Calculated properties

compound & system & method & remark & energy gain on adsorption of an isolated atom, E(slab) + E(free atom) − E(adatom/slab) [eV] \\
\hline
a single Nb adatom on bare monoclinic HfO2(-111) & unreacted with the surface & rev-vdW-DF2 & the same calculation in r2SCAN+rVV10 missed its lab check; rests on an intact structure that is metastable against reacting with the surface; the program warned about an electronic state & 2.94 \\